Ta2VWN4 (P3m1) (-3.6% biaxial strain in the (0001) plane) was studied in r2SCAN, where its electronic density of states near the Fermi level (within about 0.2 eV) equals 0.221 states/eV per atom, its elastic strain energy equals 69.23 meV atom⁻¹ and its ⟨σ_∥⟩ (tension positive) equals -32.36 GPa.
Within HISS, Mn2Al3Ga3 (Cmm2) is found to have an electronic density of states near the Fermi level (within about 0.2 eV) of 0.320 states/eV per atom, a spin polarisation near the Fermi level of -17.03 % and a maximum atom-resolved spin moment of 3.840 μB.